{"compound": "(110)-oriented tetragonal Y3Ag2Al surface", "space_group": "P4/mmm", "system": "slab thickness = 5.0 Å", "method": "SOGGA", "vacuum work function [eV]": 3.26}